DFT results

r2SCAN+rVV10 on rev-vdW-DF2 geometries predicts that an ordered monolayer of the thiol C2H6S (R-SH → RS* + ½ H2, R = ethyl) on clean copper (111) surface (remark: this kind of calculation missed its lab check; without the metal adatoms that real thiolates bind) has a packing density with the lowest energy per molecule (out of 3.64, 4.55 and 5.21) of 3.64 molecules/nm².